Crystal  Case  Method  Remark  Result
cubic BN (F-43m) with a 3.12% Si fraction on the N sublattice (2.7×10²¹ cm⁻³)  periodic impurity array (q = 0), undoped r2SCAN latt. params., site sym. 3m, w/o SOC  LAK on r²SCAN geometries  not checked against measurements; another form is close in energy, and other methods may prefer it  band velocity relative to the undoped band's (corrected for the array's band folding, valence band, at the level that one hole per dopant would reach) 0.81; spectral weight kept by the unfolded band (valence band, at the level that one hole per dopant would reach) 66 %; share of the band on Si (valence band, at the level that one hole per dopant would reach) 1.5 %; share of the band on the replaced atom before doping (valence band, at the level that one hole per dopant would reach) 2.6 %
InAlP2 (P-4m2) with Si on 3.12% of the In sites (3.4×10²⁰ cm⁻³)  ordered alloy, periodic array of neutral dopants, at the undoped r2SCAN lattice, no spin-orbit coupling  TASK on r²SCAN geometries  not checked against measurements; the band is ill-defined at some k-points  band velocity relative to the undoped band's (corrected for the array's band folding, at the Fermi surface) 0.90; spectral weight kept by the unfolded band (at the Fermi surface) 76 %; share of the band on Si (at the Fermi surface) 8.7 %; share of the band on the replaced atom before doping (at the Fermi surface) 1.2 %
CdTe (F-43m) with P replacing 6.25% of the Te atoms (9.0×10²⁰ cm⁻³)  ordered doping with neutral centers, lattice parameters constrained to undoped r2SCAN+rVV10 values, excluding spin-orbit coupling  DFT (r2SCAN)  not checked against measurements  band velocity relative to the undoped band's (corrected for the array's band folding, at the Fermi surface) 0.99; spectral weight kept by the unfolded band (at the Fermi surface) 89 %; share of the band on P (at the Fermi surface) 8.3 %; share of the band on the replaced atom before doping (at the Fermi surface) 5.2 %
AlP (F-43m) with Sn on 3.12% of the Al sites (7.6×10²⁰ cm⁻³)  periodic array of neutral dopants, at the undoped r2SCAN lattice, no spin-orbit coupling  DFT (r2SCAN)  not checked against measurements  band velocity relative to the undoped band's (corrected for the array's band folding, at the Fermi surface) 0.96; spectral weight kept by the unfolded band (at the Fermi surface) 96 %; share of the band on Sn (at the Fermi surface) 7.8 %; share of the band on the replaced atom before doping (at the Fermi surface) 1.6 %
P4̅m2 InAlP2 with S at 1.4×10²¹ cm⁻³ on 6.25% of P sites  ordered-alloy model without spin-orbit coupling, periodic arrangement of neutral dopant atoms, undoped bulk r2SCAN cell dimensions  LAK on r²SCAN geometries  not checked against measurements  band velocity relative to the undoped band's (corrected for the array's band folding, at the Fermi surface) 1; spectral weight kept by the unfolded band (at the Fermi surface) 91 %; share of the band on S (at the Fermi surface) 4.2 %; share of the band on the replaced atom before doping (at the Fermi surface) 2.2 %
cubic ZnS (F-43m) with Br on 6.25% of the S sites (1.6×10²¹ cm⁻³)  periodic array of neutral dopants, at the undoped r2SCAN lattice, no spin-orbit coupling  HSE06 on r²SCAN geometries  not checked against measurements  band velocity relative to the undoped band's (corrected for the array's band folding, at the Fermi surface) 1.08; spectral weight kept by the unfolded band (at the Fermi surface) 89 %; share of the band on Br (at the Fermi surface) 1.9 %; share of the band on the replaced atom before doping (at the Fermi surface) 3.4 %
orthorhombic MgZnO2 (Pmc2₁) doped with Nb at 3.12% of the Zn sites, i.e. 6.6×10²⁰ Nb per cm³  ordered-alloy model without spin-orbit coupling, periodic arrangement of neutral dopant atoms, undoped bulk r2SCAN cell dimensions  DFT (r2SCAN)  not checked against measurements  band velocity relative to the undoped band's (corrected for the array's band folding, at the Fermi surface) 0.98; spectral weight kept by the unfolded band (at the Fermi surface) 97 %; share of the band on Nb (at the Fermi surface) 1.3 %; share of the band on the replaced atom before doping (at the Fermi surface) 1.0 %